First-principles data

[PBEsol] Ruddlesden-Popper Ba4Sn3O10, stress-free (remark: not checked against measurements): energy relative to 3 perovskite BaSnO3 + 1 rock-salt BaO = -511.2 meV per formula unit
[r2SCAN+rVV10] dimerized Si(100)-(2×1) slab with one Si–NH2 and one Si–H bond per dimer (all Si–NH2 on the same side of the row), band of the N-H stretch of weakly hydrogen-bonded NH bonded to two Si (one mode per cell) at the reacting site after the step N-H* + SiMe3(NMe2) → N-SiMe3* + HNMe2, A_cell = 1.2 nm² (remark: the product may have lower forms): harmonic normal-mode frequency = 3369 cm-1, harmonic frequency ω of the deuterated analog (D for H) = 2463 cm-1
[transition-state theory with Eckart tunneling on PBE0-D3(BJ)//ωB97X-D3(BJ) (ωB97X-V for some structures)] gas-phase reaction MoOF4 + SiH3OH → Mo(OSiH3)(OH)F4, second reactant: a molecular model of a lone silanol, in its smallest model; surface modeled: silica (remark: not checked against measurements): common logarithm of the high-pressure limiting rate coefficient in cm³ molecule⁻¹ s⁻¹ at 100 °C = -26.2, common logarithm of the high-pressure limiting rate coefficient in cm³ molecule⁻¹ s⁻¹ at 200 °C = -23.9, common logarithm of the high-pressure limiting rate coefficient in cm³ molecule⁻¹ s⁻¹ at 300 °C = -22.3, common logarithm of the high-pressure limiting rate coefficient in cm³ molecule⁻¹ s⁻¹ at 400 °C = -21.2
[optB88-vdW//rev-vdW-DF2] c-[CH2CH2CH2CH2CH2CH2] adsorbed on Mo3Si(110) with Si termination (remark: the same calculation in rev-vdW-DF2 missed its lab check): surface binding energy of the adsorbate, Eb (negative if bound) = -0.63 eV, formation energy with CH4(g) and H2(g) as reference states = 3.20 eV
[transition-state theory on optB88-vdW//r2SCAN+rVV10] pristine Mo(110), reaction MoCl5 → MoCl4* + Cl* at a full inhibitor layer of diethyl sulfide (bound by Et2S → C2H5S* + C2H5*; 2.6 per nm²), less one molecule per cell,, at a gas pressure of 10 Pa, in a 1.54 nm² simulation cell (remark: not checked against measurements; an unconfirmed saddle; its electronic state is in doubt; the inhibitors move aside, over an unknown barrier; the product can fall back, so it assumes a further step that takes 1 s; the reference layer relaxed to a lower form; with estimated vibrations): log10 of the net turnover frequency in s⁻¹ at 250 °C, neglecting competing reactions = -0.7, log10 of the net turnover frequency in s⁻¹ at 400 °C, neglecting competing reactions = -0.5, log10 of the net turnover frequency in s⁻¹ at 550 °C, neglecting competing reactions = -0.4
[HSE06] monoclinic HfO2 in P21/c, (N_O–V_O) defect complex, charge 0, spin 1/2, on the O site with 4 Hf at a mean 2.20 Å and the O site with 3 Hf at a mean 2.08 Å, about C1 symmetry, nucleus: Hf with 7 O at 2.05 to 2.25 Å, 3.37 Å from the atom with the most spin: atomic spin population (Voronoi partitioning) = 0.005 electrons, atomic d spin population ρd (PAW sphere) = 0.005 electrons
[PBEsol + Boltzmann transport with a constant mean free path] Li2AuBi in F-43m, r2SCAN structure (remark: the same calculation in r2SCAN missed its lab check; the lattice has imaginary phonons at 295 K in one or more functionals): 1/(e·abs(mean RH)) at 295 K = 1.25 ×10²² cm⁻³, Hall mobility at 295 K normalized to a 1 nm mean free path = 1.47 cm²/Vs
[r2SCAN] cubic BP, Si_i: Si–B nearest-neighbour bond length for charge 0 = 1.87 angstrom
[RPBE-D3//r2SCAN+rVV10] SiH4 bound to hydroxylated monoclinic ZrO2(-111), areal density of bridging OH 4.5/nm², 0.75 intact molecules per nm² (remark: not checked against measurements; a bond of the surface opens): adsorption energy, negative when adsorption is favourable = -0.41 eV
[HSE06] amorphous InGaZnO4 (quenching rate = 3 K/ps) with one O atom replaced by N, O site originally coordinated by two Ga (1.84, 1.86 Å) and one In (2.20 Å), Fermi level at the CBM, referenced to ½N2 and ½O2 (remark: a learned potential made the glass; not checked against measurements, and a related check on crystals missed; one site in one model; includes a lasting rearrangement of the glass): formation energy at charge +1 = 5.91 eV
[scalar-relativistic MP2] Fe + Kr system (two neutral atoms in free space), zero of energy at infinitely separated atoms, lowest electronic state obtained (remark: not checked against measurements): pair potential V(r) at r = 0.35 Å = 4283.7 eV, pair potential V(r) at r = 0.4 Å = 2924.0 eV, pair potential V(r) at r = 0.45 Å = 2075.4 eV, pair potential V(r) at r = 0.5 Å = 1522.9 eV, pair potential V(r) at r = 0.6 Å = 857.9 eV, pair potential V(r) at r = 0.7 Å = 504.6 eV
[B2GP-PLYP-D3(BJ)//ωB97X-D3(BJ)] gas-phase dissociation GaMeBr → GaMe + Br (remark: not checked against measurements): 0 K bond dissociation energy = 2.39 eV
[DD-RSH-CAM] α-quartz SiO2 in P3221, Mg_i (remark: a lower state may be missing; the host's gap may be too wide; this method missed its lab check): (2+/0) level relative to the valence band maximum = 7.66 eV, (2+/0) level's depth below the conduction band minimum = 3.26 eV
[r2SCAN] diffusion of the Al vacancy in bulk L12 Al3Sc (remark: not checked against measurements): E_mig = 1.05 eV
[rev-vdW-DF2] Te-site Pt in free-standing 2H-MoTe2 single layer (remark: such values missed their lab check): (-/2-) level relative to the valence band maximum = 1.75 eV, (-/2-) level's depth below the conduction band minimum = -0.64 eV, ε(-1/-2) − E_vac = -3.33 eV
[optB88-vdW//rev-vdW-DF2] elementary step AlHCl* → AlH* + Cl* at the Al/Ir-terminated (110) surface of IrAl (remark: the same calculation in rev-vdW-DF2 missed its lab check; a bond is so stretched that an adsorbate may be little more than its pieces): reaction barrier measured from the adsorbed reactant = 1.03 eV
[r2SCAN+rVV10] slab model of the orthorhombic Pca21 HfO2 (001) surface (free-standing, 6 cation layers), polar axis [001], 1×2 slab with 2 OH⁻ added to the positively poled face and 2 H⁺ to the negatively poled face, 2 Hf replaced by La and 1 O removed per 52 Å² cell, La in the outermost cation layer of the negatively poled face (remark: not checked against measurements; includes a lasting rearrangement of the host; sensitive to the arrangement of H): vacuum-level offset of the doped film minus that of the undoped film (positively polarized surface relative to negatively polarized surface) = 0.43 eV
[r2SCAN] a-In–Ga–Zn–O with cation ratio In:Ga:Zn = 1:4:1, O atom (neighbours Ga at 1.86 Å (which has 4 O), Zn at 2.05 Å (4 O), Zn at 2.10 Å (5 O), Ga at 2.14 Å (5 O); 5.52 Å from the defect) at an O vacancy holding one H (charge 0; as H on metal; the missing O was bonded to 2 Ga; nearest metals Ga at 1.8 Å, Ga at 2.5 Å, Zn at 2.7 Å, Ga at 2.8 Å and Zn at 3.0 Å) (remark: not checked against measurements; a learned potential made the glass; this form is never the stable one in HSE06): Fermi contact coupling A_iso of ¹⁷O = -61.2 MHz, smallest-magnitude principal value of the ¹⁷O hyperfine tensor = -47.1 MHz, ¹⁷O hyperfine tensor eigenvalue of second-largest magnitude = -47.2 MHz, principal ¹⁷O HFCC (largest in magnitude) = -89.3 MHz
[DD-RSH-CAM] cubic Sc2O3 in Ia-3, interstitial Cr (remark: a lower state may be missing; this method missed its lab check on levels): ZPL position for hole capture by a center of charge +2 = 4.15 eV, Franck-Condon shift dFC for capture of a hole by a center of charge +2 = 1.84 eV, ⟨ħω⟩ (h⁺ capture, initial q = +2) = 66 meV, lower bound on the Huang–Rhys factor S for hole capture in charge state +2 = 28.1, classical hole capture barrier (q = +2) = 0.72 eV, emission peak energy for radiative hole capture in charge state +2 = 2.31 eV
[r2SCAN with a full core hole] a-In–Ga–Zn–O with cation ratio In:Ga:Zn = 1:1:4, mean spectrum of 8 random O atoms, undefected host, quenched structure no. 1, broadening width 1 eV, energies corrected to reproduce the experimental peak in ZnO (remark: not checked against measurements; a learned potential made the glass): maximum cross section σ_max of the sole O K-edge absorption peak = 0.91 Mb
[rev-vdW-DF2//PBE0-D3(BJ)] gas-phase reaction Al(Me-amd)(CH3)2 → AlH(CH3)2 + CH3NC(CH3)NCH2, Me-amd: N,N'-dimethylacetamidinate (remark: the same calculation in ωB97M-V missed its lab check): molar enthalpy of reaction at 298 K = 301.7 kJ mol⁻¹
[r2SCAN+rVV10] one Ag atom on free-standing pristine graphene, at 2% biaxial tension, where it lands (remark: this method missed its lab check): distance of the atom from the monolayer mid-plane = 2.70 angstrom
[LAK + Boltzmann transport with a constant relaxation time] CaRh2Si2 in I4/mmm, r²SCAN geometry (remark: the same calculation in r2SCAN missed its lab check on Hall coefficients for a constant mean free path; the mean Hall coefficient's sign depends on the scattering that is assumed): weak-field ordinary Hall coefficient at 295 K with the magnetic field along the a axis = 3.35 ×10⁻¹⁰ m³/C, low-field ordinary Hall coeff. (295 K, B ∥ c, n-type negative) = 0.056 ×10⁻¹⁰ m³/C, ordinary Hall coefficient R0 in the weak-field limit at 295 K, averaged over directions (negative for electron-like carriers) = 2.25 ×10⁻¹⁰ m³/C
[ωB97M-V//ωB97X-D3(BJ)] the gas-phase silylation HfCl4 + SiH4 → Hf(SiH3)Cl3 + HCl (remark: not checked against measurements): enthalpy change from reactants to products at 298 K = 201.7 kJ mol⁻¹, ΔG of reaction at 100 °C and 1 bar = 193.4 kJ mol⁻¹, ΔG of reaction at 200 °C and 1 bar = 191.5 kJ mol⁻¹, ΔG of reaction at 300 °C and 1 bar = 189.4 kJ mol⁻¹, ΔG of reaction at 400 °C and 1 bar = 187.3 kJ mol⁻¹